Within r2SCAN molecular dynamics, one impact of a neutral 35 eV Ar atom on rearranged form of amorphous Al2O3 with F (incident along the normal, aimed at a point 0.1 Å from the highest atom, which is F, on a line that passes 0.07 Å from F 1.3 Å above the top and 0.98 Å from Al at the top, slab at 0 K, depths below the host's highest atom, negative above it) (remark: one trajectory, not a mean; a learned potential made the glass) is found to have a depth of the incident particle at 1 fs of -4.54 Å, a depth of the incident particle at 6 fs of -3.89 Å, a depth of the incident particle at 11 fs of -3.25 Å, a depth of the incident particle at 17.2 fs of -2.55 Å, a depth of the incident particle at 18.3 fs of -2.45 Å and a depth of the incident particle at 30.9 fs of -1.90 Å.

Within r2SCAN molecular dynamics, one impact of a neutral 50 eV Ar atom on bare monoclinic HfO2(-111) (incident at 75° from the normal, on a line that passes 1.67 Å from Hf 0.9 Å below the top and 1.94 Å from O 0.4 Å below the top, slab at 0 K, depths below the host's highest atom, negative above it) (remark: one trajectory, not a mean) is found to have a depth of the incident particle at 133.2 fs of -3.11 Å.

One impact of a neutral 50 eV Ar atom on dimerized Si0.5Ge0.5(100) (2×1) with one Cl adsorbed on every dimer atom (impact at θ_i = 75°, aimed 1.85 Å off Cl lying 1.9 Å above the top and 1.08 Å off Cl lying 2.0 Å above the top, slab held at 0 K, depths counted downward from the highest host atom, negative above it) was studied in r2SCAN molecular dynamics (remark: one trajectory, not a mean), where its depth of the incident particle at 25.9 fs equals -4.37 Å, its depth of the incident particle at 30.1 fs equals -4.21 Å, its depth of the incident particle at 68.2 fs equals -2.99 Å, its depth of the incident particle at 84.8 fs equals -2.86 Å, its depth of the incident particle at 104 fs equals -3.16 Å and its depth of the incident particle at 140.4 fs equals -4.22 Å.

Within r2SCAN molecular dynamics, one impact of a neutral 25 eV Xe atom on clean (110)-oriented tungsten surface (perpendicular impact on a slab at 0 K, lateral offsets of 0.87 Å from an uppermost W and 0.84 Å from W lying 2.1 Å below the top, depth positive below the highest host atom) (remark: one trajectory, not a mean) is found to have a depth of the incident particle at 1.3 fs of -4.57 Å, a depth of the incident particle at 11.6 fs of -3.95 Å, a depth of the incident particle at 22.3 fs of -3.30 Å, a depth of the incident particle at 33 fs of -2.65 Å, a depth of the incident particle at 44.1 fs of -2.00 Å and a depth of the incident particle at 54.8 fs of -1.51 Å.

One impact of a neutral 25 eV Ar atom on single layer of WSe2 (θ_i = 0° from the normal, aim point 0.1 Å off the center of the widest top-layer gap, impact parameter b = 1.81 Å (top Se) and 1.94 Å (top Se), T_slab = 0 K, depth = 0 at the topmost host atom, positive downward) was studied in r2SCAN molecular dynamics (remark: one trajectory, not a mean), where its depth of the incident particle at 1.2 fs equals -3.42 Å, its depth of the incident particle at 7.1 fs equals -2.77 Å, its depth of the incident particle at 13.1 fs equals -2.12 Å, its depth of the incident particle at 19.2 fs equals -1.48 Å, its depth of the incident particle at 26.1 fs equals -0.84 Å and its depth of the incident particle at 27.7 fs equals -0.71 Å.

One impact of a neutral 15 eV Ar atom on bare a-InGaZnO4 (normally incident, aim offset 0.1 Å from the highest In atom, line passing O (at the top) at 1.69 Å and In (1.2 Å below the top) at 0.10 Å, slab 0 K, depth origin at the host's highest atom, increasing downward, negative above) was studied in r2SCAN molecular dynamics (remark: one trajectory, not a mean; a learned potential made the glass), where its depth of the incident particle at 1.3 fs equals -2.94 Å, its depth of the incident particle at 8.9 fs equals -2.29 Å, its depth of the incident particle at 16.6 fs equals -1.64 Å, its depth of the incident particle at 24.6 fs equals -1.00 Å, its depth of the incident particle at 34.4 fs equals -0.47 Å and its depth of the incident particle at 38.1 fs equals -0.44 Å.

One impact of a neutral 50 eV Ar atom on (100)-oriented Si slab with a 2×1 reconstruction and every dimer atom singly terminated by H (impact at θ_i = 75°, aimed 1.98 Å off H lying 1.4 Å above the top and 1.01 Å off H lying 1.4 Å above the top, slab held at 0 K, depths counted downward from the highest host atom, negative above it) was studied in r2SCAN molecular dynamics (remark: one trajectory, not a mean), where its depth of the incident particle at 26 fs equals -2.90 Å, its depth of the incident particle at 30.2 fs equals -2.75 Å, its depth of the incident particle at 36.2 fs equals -2.56 Å, its depth of the incident particle at 74.1 fs equals -1.98 Å, its depth of the incident particle at 125.2 fs equals -1.79 Å and its depth of the incident particle at 176 fs equals -2.45 Å.

One impact of a neutral 25 eV H atom on bare Mo(110) (incident along the normal, on a line that passes 0.87 Å from Mo at the top and 0.84 Å from Mo 2.1 Å below the top, slab at 0 K, depths below the host's highest atom, negative above it) was studied in r2SCAN molecular dynamics (remark: the slab is thin for this impact; one trajectory, not a mean; leaves out the loss to the electrons, which may be larger), where its depth of the incident particle at 0.1 fs equals -2.71 Å, its depth of the incident particle at 1 fs equals -2.08 Å, its depth of the incident particle at 1.9 fs equals -1.45 Å, its depth of the incident particle at 2.8 fs equals -0.82 Å, its depth of the incident particle at 3.8 fs equals -0.23 Å and its depth of the incident particle at 4.7 fs equals 0.26 Å.

Within r2SCAN molecular dynamics, one impact of a neutral 50 eV Ar atom on clean TiN(100) (incident at 75° from the normal, on a line that passes 1.63 Å from N at the top and 1.45 Å from Ti 0.2 Å below the top, slab at 0 K, depths below the host's highest atom, negative above it) (remark: one trajectory, not a mean) is found to have a depth of the incident particle at 152 fs of -4.15 Å.

Within r2SCAN molecular dynamics, one impact of a neutral 5 eV H atom on free-standing single-layer hexagonal BN (θ = 0°, impact point 0.1 Å from the uppermost B atom, impact parameter 0.10 Å to a top-level B and 1.38 Å to a top-level N, T_s = 0 K, depth positive below the highest host atom, negative above) (remark: one trajectory, not a mean) is found to have a depth of the incident particle at 12.7 fs of -2.00 Å and a depth of the incident particle at 14.9 fs of -2.63 Å.

Within r2SCAN molecular dynamics, one impact of a neutral 25 eV H atom on amorphous Si3N4 bearing fluorine and NH in a rearranged geometry (normal incidence, impact parameter 1.77 Å to H (0.7 Å above the top) and 1.30 Å to N (at the top), slab at 0 K, depths below the host's highest atom, negative above it) (remark: one trajectory, not a mean; a learned potential made the glass) is found to have a depth of the incident particle at 0.1 fs of -2.86 Å, a depth of the incident particle at 1 fs of -2.23 Å, a depth of the incident particle at 2 fs of -1.60 Å, a depth of the incident particle at 2.9 fs of -0.97 Å, a depth of the incident particle at 3.8 fs of -0.34 Å and a depth of the incident particle at 4.8 fs of 0.29 Å.

Within r2SCAN molecular dynamics, one impact of a neutral 15 eV Ar atom on free sheet of graphene (incident along the normal, aimed at a point 0.1 Å from the highest C atom, on a line that passes 0.10 Å from C at the top and 1.36 Å from C at the top, slab at 0 K, depths below the host's highest atom, negative above it) (remark: one trajectory, not a mean) is found to have a depth of the incident particle at 1.3 fs of -3.44 Å, a depth of the incident particle at 8.9 fs of -2.79 Å, a depth of the incident particle at 16.8 fs of -2.14 Å, a depth of the incident particle at 28.6 fs of -1.40 Å, a depth of the incident particle at 70.2 fs of -1.67 Å and a depth of the incident particle at 98.8 fs of -2.27 Å.